{"formula": "Mn6FeIr", "sg": "P4/mmm", "xc": "DFT-r2SCAN", "n(Mn 3d) per atom summed over filled states": 5.6, "mean energy of the filled manganese 3d states measured from the Fermi level [eV]": -3.25, "n(Fe 3d) per atom summed over filled states": 6.8, "mean energy of the filled iron 3d states measured from the Fermi level [eV]": -2.44, "n(Ir 5d) per atom summed over filled states": 8.2, "mean energy of the filled iridium 5d states measured from the Fermi level [eV]": -3.39}
{"formula": "Mn2WSi", "sg": "Fm-3m", "xc": "DFT-r2SCAN", "n(Mn 3d) per atom summed over filled states": 6.1, "mean energy of the filled manganese 3d states measured from the Fermi level [eV]": -1.96, "n(W 5d) per atom summed over filled states": 4.9, "mean energy of the filled tungsten 5d states measured from the Fermi level [eV]": -3.73, "n(Si 3p) per atom summed over filled states": 3.0, "mean energy of the filled silicon 3p states measured from the Fermi level [eV]": -4.91}
{"formula": "Cs2BaPbSb2", "sg": "Pmc21", "xc": "r2SCAN+rVV10", "n(Cs 5p) per atom summed over filled states": 5.9, "occupied Cs 5p band centre relative to the VBM [eV]": -10.10, "n(Ba 5p) per atom summed over filled states": 6.0, "occupied Ba 5p band centre relative to the VBM [eV]": -13.61, "n(Pb 6s) per atom summed over filled states": 1.8, "occupied Pb 6s band centre relative to the VBM [eV]": -8.29}
{"formula": "C3H18N3Na3O9S3", "sg": "R-3", "xc": "r2SCAN+rVV10", "n(C 2p) per atom summed over filled states": 2.0, "occupied C 2p band centre relative to the VBM [eV]": -5.74, "n(O 2p) per atom summed over filled states": 5.0, "occupied O 2p band centre relative to the VBM [eV]": -4.19, "n(N 2p) per atom summed over filled states": 3.6, "occupied N 2p band centre relative to the VBM [eV]": -4.13}